Calculated properties

At the transition-state theory on ωB97M-V//r2SCAN+rVV10 level, Mo(CO)6 adsorbed on a full inhibitor layer of 1,2,4-triazole (bound by triazole + OH* → C2H2N3* + H2O; 3.4 per nm²) on a-SiO₂ (4.1 OH/nm²) (1.45 nm² surface unit cell, gas-phase pressure of 10 Pa) (remark: not checked against measurements; one patch of a glass that a learned potential made; the slab has a lower form; with estimated vibrations) shows a log10 of the equilibrium fractional coverage by the intact molecule, ignoring reactions (250 °C) of -7.2.